InGaZnO4 (space group R3m) with 4% Zr substitution on the In sublattice (4.9×10²⁰ cm⁻³), crystal with Ga and Zn in separate layers, periodic array of neutral dopants, at the undoped r2SCAN lattice, no spin-orbit coupling; TASK on r²SCAN geometries (remark: not checked against measurements); E_F − E_C 0.706 eV
GaAlAs2 (P-4m2) at a substitutional Se doping level of 1.4×10²¹/cm³ (6.25% of As positions), ordered alloy, periodic array of neutral dopants, at the undoped r2SCAN lattice, no spin-orbit coupling; LAK on r²SCAN geometries (remark: not checked against measurements; the sampled k-points may miss some valleys); E_F − E_C (undoped host with the same number of electrons in jellium) 0.496 eV
γ-InSe (R3m) doped with Br on 3.12% of the Se sites (5.3×10²⁰ cm⁻³), bulk layered crystal, periodic array of neutral dopants, site beside 3 In (in its layer's upper half, along z), at the undoped r2SCAN+rVV10 lattice, site symmetry 3m, no spin-orbit coupling; r²SCAN on r²SCAN+rVV10 geometries (remark: not checked against measurements; another form is close in energy, and other methods may prefer it); E_F − E_C (rigid-band approximation, undoped host at the same electron concentration) 0.771 eV; rigid-band density of states at the Fermi level of the undoped host at the same electron concentration 4.9e+21 per eV per cm³
4H polytype of SiC (P6₃mc) in which bismuth occupies 1.56% of the carbon sites (7.6×10²⁰ dopants per cm³), periodic array of neutral dopants, site beside 4 Si (hexagonal), at the undoped r2SCAN lattice, site symmetry 3m, no spin-orbit coupling; TASK on r²SCAN geometries (remark: not checked against measurements; another form is close in energy, and other methods may prefer it); E_F − E_C (undoped host with the same number of electrons in jellium) 0.337 eV
InSb (F-43m) with Si replacing 6.25% of the In atoms (9.0×10²⁰ cm⁻³), periodic array of neutral dopants, at the undoped r2SCAN+rVV10 lattice, no spin-orbit coupling; HSE06 on r²SCAN geometries (remark: not checked against measurements; the Fermi level is uncertain; the sampled k-points may miss some valleys); E_F − E_C 1.141 eV
ZnS in the cubic F-43m structure with 6.25% of the S atoms replaced by Br (1.6×10²¹ cm⁻³), periodic array of neutral dopants, at the undoped r2SCAN lattice, no spin-orbit coupling; HSE06 on r²SCAN geometries (remark: not checked against measurements); E_F − E_C (rigid-band approximation, undoped host at the same electron concentration) 1.219 eV; rigid-band density of states at the Fermi level of the undoped host at the same electron concentration 6.5e+21 per eV per cm³
InGaZnO4 (space group R3m) with 6.25% Sc substitution on the Zn sublattice (7.7×10²⁰ cm⁻³), crystal with Ga and Zn in separate layers, periodic array of neutral dopants, at the undoped r2SCAN lattice, no spin-orbit coupling; TASK on r²SCAN geometries (remark: not checked against measurements); E_F − E_C 0.904 eV
wurtzite CdSe (P63mc) with I on 6.25% of the Se sites (1.1×10²¹ cm⁻³), periodic array of neutral dopants, at the undoped r2SCAN+rVV10 lattice, no spin-orbit coupling; TASK on r²SCAN geometries (remark: not checked against measurements); E_F − E_C (rigid-band approximation, undoped host at the same electron concentration) 1.351 eV; rigid-band density of states at the Fermi level of the undoped host at the same electron concentration 2.2e+21 per eV per cm³
InGaZnO4 (space group R3m) with 6.25% La substitution on the Zn sublattice (7.7×10²⁰ cm⁻³), crystal with Ga and Zn in separate layers, periodic array of neutral dopants, at the undoped r2SCAN lattice, no spin-orbit coupling; TASK on r²SCAN geometries (remark: not checked against measurements); E_F − E_C (undoped host with the same number of electrons in jellium) 0.925 eV
AlP (F-43m) with Sn replacing 3.12% of the Al atoms (7.6×10²⁰ cm⁻³), periodic array of neutral dopants, at the undoped r2SCAN lattice, no spin-orbit coupling; TASK on r²SCAN geometries (remark: not checked against measurements); E_F − E_C (undoped host with the same number of electrons in jellium) 0.376 eV
ZnSe (F-43m) with Al replacing 3.12% of the Zn atoms (6.9×10²⁰ cm⁻³), periodic array of neutral dopants, at the undoped r2SCAN lattice, no spin-orbit coupling; TASK on r²SCAN geometries (remark: not checked against measurements); E_F − E_C (rigid-band approximation, undoped host at the same electron concentration) 1.035 eV; rigid-band density of states at the Fermi level of the undoped host at the same electron concentration 2.1e+21 per eV per cm³